Compound & Symmetry & Case & Theory & Formation energy from the elements [eV/atom] & experimental value \\
\hline
SmDy2O4I & Cmcm & - & PBE & -3.2 & - \\
Na2RuNbO6 & P21/c & - & r²SCAN & -2.1 & - \\
LaGaGe & P213 & - & r²SCAN & -0.7 & - \\
RbB3O5 & Cc & - & r²SCAN & -2.6 & - \\
KAg6F3 & R-3m & NM calculation & r²SCAN & -1.0 & - \\
KNO3 & Pmmn & - & PBE & -1.0 & KNO3 (rhomb): formation enthalpy = -494.5 kJ/mol (298 K) \\
Rb2Zn2W3O12 & R3 & - & r²SCAN & -2.2 & - \\
LaCoPO & P4/nmm & - & r²SCAN & -2.1 & - \\
AgVCl6 & R-3 & - & r²SCAN & -1.1 & - \\
Ho(OH)3 & Imm2 & - & r2SCAN+rVV10 & -2.0 & - \\
LiAgAl2Te4 & I-4 & - & r2SCAN+rVV10 & -0.6 & - \\
half-Heusler NbCoSb & - & - & r²SCAN & -0.2 & - \\